* CsGaBr$_{4}$ (Pnma), neutral V$_\text{Ga}$ center, 24-atom cell, chemical potentials of the pure elements: HSE (remark: doubtful: it includes the strain energy of another functional's geometry) defect formation energy 5.27 eV